Formula; Case; Theory; Remark; Log10 of the uptake rate on Ru(0001) over that on SiOCH (250 °C); Log10 of the uptake rate on Ru(0001) over that on SiOCH (350 °C)
adsorbate-free Ru(0001) against model SiOCH (methylated a-SiO2, 2.8 Si-bound CH3 and 1.4 OH per square nanometre); "initial uptake of bis(ethylcyclopentadienyl)ruthenium after the inhibitor aniline (100 Pa; a full layer wherever it stays), at 10 Pa precursor"; transition-state theory on optB88-vdW//r²SCAN+rVV10 (no better than guessing on published processes); "r2SCAN+rVV10 missed its lab check on sticking probabilities; first steps on ideal surfaces, not a film's selectivity; one patch of a glass that a learned potential made; the slab may have a lower form; this approach missed its lab check on selectivity; uptake on Ru(0001) may be too high; uptake on SiOCH is rough"; 14.7; 12.3